bare, unpassivated (111) Cu2O, surface Cu atom (bonded to O, and to 2 C of the adsorbate; 0.4 Å below the adsorbate-free surface's top heavy atom) beside intact adsorbed Ru(EtCp)2, 0.81 nm⁻² coverage / PBEsol ΔSCF on r2SCAN+rVV10 geometries (remark: its lab check passed, but had no case like this; another termination may be more stable; the surface is metastable, as it has a lower form; less sure for a transition metal in a compound) / Cu 2p3/2 BE shift from the substrate signal 0.49 eV